First-principles data

[scalar-relativistic ωB97M-V] isolated neutral C–Ti diatomic system, ΔE = E_pair − ΣE_atom, lowest electronic state identified (remark: not checked against measurements): energy relative to the separated atoms at R = 1.4 Å = -2.626 eV
[scalar-relativistic ωB97M-V] isolated neutral Ca–Cs diatomic system, ΔE = E_pair − ΣE_atom, lowest electronic state identified (remark: not checked against measurements): energy relative to the separated atoms at R = 1.2 Å = 96.18 eV, energy relative to the separated atoms at R = 1.3 Å = 69.51 eV, energy relative to the separated atoms at R = 1.4 Å = 50.72 eV, energy relative to the separated atoms at R = 1.5 Å = 36.93 eV, energy relative to the separated atoms at R = 1.6 Å = 27.22 eV, energy relative to the separated atoms at R = 1.8 Å = 15.08 eV
[scalar-relativistic CCSD(T)] an isolated pair of neutral Ne and Na atoms, lowest electronic state found, relative to the separate atoms (remark: not checked against measurements): energy relative to the separated atoms at R = 0.35 Å = 788.3 eV, energy relative to the separated atoms at R = 0.4 Å = 554.7 eV, energy relative to the separated atoms at R = 0.45 Å = 400.0 eV, energy relative to the separated atoms at R = 0.5 Å = 295.9 eV, energy relative to the separated atoms at R = 0.6 Å = 175.3 eV, energy relative to the separated atoms at R = 0.7 Å = 116.2 eV
[scalar-relativistic LDA] an isolated pair of neutral He and Sb atoms, lowest electronic state found, relative to the separate atoms (remark: not checked against measurements): energy relative to the separated atoms at R = 2.4 Å = 0.308 eV, energy relative to the separated atoms at R = 2.6 Å = 0.147 eV, energy relative to the separated atoms at R = 2.8 Å = 0.062 eV, energy relative to the separated atoms at R = 3 Å = 0.019 eV, energy relative to the separated atoms at R = 3.25 Å = -0.003 eV
[scalar-relativistic PBE0] an isolated pair of neutral Si and Hg atoms, lowest electronic state found, relative to the separate atoms (remark: not checked against measurements): energy relative to the separated atoms at R = 0.6 Å = 905.7 eV, energy relative to the separated atoms at R = 0.7 Å = 542.7 eV, energy relative to the separated atoms at R = 0.8 Å = 339.5 eV, energy relative to the separated atoms at R = 0.9 Å = 213.0 eV, energy relative to the separated atoms at R = 1 Å = 133.7 eV, energy relative to the separated atoms at R = 1.1 Å = 84.75 eV
[scalar-relativistic Hartree-Fock] isolated neutral S–Ru diatomic system, ΔE = E_pair − ΣE_atom, lowest electronic state identified (remark: not checked against measurements): energy relative to the separated atoms at R = 1.2 Å = 41.55 eV, energy relative to the separated atoms at R = 1.3 Å = 26.05 eV, energy relative to the separated atoms at R = 1.4 Å = 16.06 eV, energy relative to the separated atoms at R = 1.5 Å = 9.570 eV, energy relative to the separated atoms at R = 1.6 Å = 5.310 eV, energy relative to the separated atoms at R = 1.8 Å = 0.763 eV
[scalar-relativistic r²SCAN] isolated neutral S–Mn diatomic system, ΔE = E_pair − ΣE_atom, lowest electronic state identified (remark: not checked against measurements): energy relative to the separated atoms at R = 1.1 Å = 38.45 eV, energy relative to the separated atoms at R = 1.2 Å = 23.82 eV, energy relative to the separated atoms at R = 1.3 Å = 14.10 eV, energy relative to the separated atoms at R = 1.4 Å = 7.477 eV, energy relative to the separated atoms at R = 1.5 Å = 2.983 eV, energy relative to the separated atoms at R = 1.6 Å = 0.011 eV
[scalar-relativistic PBE0] isolated neutral Ni–Hg diatomic system, ΔE = E_pair − ΣE_atom, lowest electronic state identified (remark: not checked against measurements): energy relative to the separated atoms at R = 0.8 Å = 464.1 eV, energy relative to the separated atoms at R = 0.9 Å = 283.8 eV, energy relative to the separated atoms at R = 1 Å = 178.7 eV, energy relative to the separated atoms at R = 1.1 Å = 114.6 eV, energy relative to the separated atoms at R = 1.2 Å = 74.16 eV, energy relative to the separated atoms at R = 1.3 Å = 47.82 eV
[scalar-relativistic LDA] isolated neutral H–Pd diatomic system, ΔE = E_pair − ΣE_atom, lowest electronic state identified (remark: not checked against measurements): energy relative to the separated atoms at R = 0.6 Å = 55.43 eV, energy relative to the separated atoms at R = 0.7 Å = 29.75 eV, energy relative to the separated atoms at R = 0.8 Å = 15.65 eV, energy relative to the separated atoms at R = 0.9 Å = 7.573 eV, energy relative to the separated atoms at R = 1 Å = 2.816 eV, energy relative to the separated atoms at R = 1.1 Å = 0.004 eV
[scalar-relativistic CCSD(T)] isolated neutral Re–Hg diatomic system, ΔE = E_pair − ΣE_atom, lowest electronic state identified (remark: not checked against measurements; lacks spin-orbit coupling, which matters here): energy relative to the separated atoms at R = 1.2 Å = 138.0 eV, energy relative to the separated atoms at R = 1.3 Å = 91.13 eV, energy relative to the separated atoms at R = 1.4 Å = 61.29 eV, energy relative to the separated atoms at R = 1.5 Å = 41.88 eV, energy relative to the separated atoms at R = 2 Å = 6.237 eV, energy relative to the separated atoms at R = 2.2 Å = 2.766 eV
[scalar-relativistic ωB97M-V] isolated neutral Cu–Ta diatomic system, ΔE = E_pair − ΣE_atom, lowest electronic state identified (remark: not checked against measurements): energy relative to the separated atoms at R = 0.8 Å = 408.9 eV, energy relative to the separated atoms at R = 0.9 Å = 239.2 eV
[scalar-relativistic ωB97M-V] an isolated pair of neutral B and In atoms, lowest electronic state found, relative to the separate atoms (remark: not checked against measurements): energy relative to the separated atoms at R = 0.9 Å = 69.12 eV, energy relative to the separated atoms at R = 1 Å = 44.68 eV, energy relative to the separated atoms at R = 1.1 Å = 29.46 eV, energy relative to the separated atoms at R = 1.2 Å = 19.51 eV, energy relative to the separated atoms at R = 1.3 Å = 12.75 eV, energy relative to the separated atoms at R = 1.4 Å = 8.057 eV
[scalar-relativistic LDA] isolated neutral He–Pb diatomic system, ΔE = E_pair − ΣE_atom, lowest electronic state identified (remark: not checked against measurements; lacks spin-orbit coupling, which matters here): energy relative to the separated atoms at R = 1.2 Å = 11.33 eV, energy relative to the separated atoms at R = 1.3 Å = 7.372 eV, energy relative to the separated atoms at R = 1.4 Å = 4.784 eV, energy relative to the separated atoms at R = 1.5 Å = 3.081 eV, energy relative to the separated atoms at R = 1.6 Å = 1.956 eV, energy relative to the separated atoms at R = 1.8 Å = 0.724 eV
[scalar-relativistic LDA] an isolated pair of neutral Se and Zr atoms, lowest electronic state found, relative to the separate atoms (remark: not checked against measurements): energy relative to the separated atoms at R = 0.7 Å = 645.7 eV, energy relative to the separated atoms at R = 0.8 Å = 395.1 eV, energy relative to the separated atoms at R = 0.9 Å = 252.8 eV, energy relative to the separated atoms at R = 1 Å = 164.7 eV, energy relative to the separated atoms at R = 1.1 Å = 107.7 eV, energy relative to the separated atoms at R = 1.2 Å = 70.20 eV
[scalar-relativistic r²SCAN] isolated neutral F–Rb diatomic system, ΔE = E_pair − ΣE_atom, lowest electronic state identified (remark: not checked against measurements): energy relative to the separated atoms at R = 1.6 Å = -0.230 eV, energy relative to the separated atoms at R = 1.8 Å = -3.367 eV
[scalar-relativistic Hartree-Fock] isolated neutral C–Ge diatomic system, ΔE = E_pair − ΣE_atom, lowest electronic state identified (remark: not checked against measurements): energy relative to the separated atoms at R = 0.4 Å = 790.9 eV, energy relative to the separated atoms at R = 0.45 Å = 559.2 eV, energy relative to the separated atoms at R = 0.5 Å = 402.1 eV, energy relative to the separated atoms at R = 0.6 Å = 220.5 eV, energy relative to the separated atoms at R = 0.7 Å = 129.7 eV, energy relative to the separated atoms at R = 0.8 Å = 80.01 eV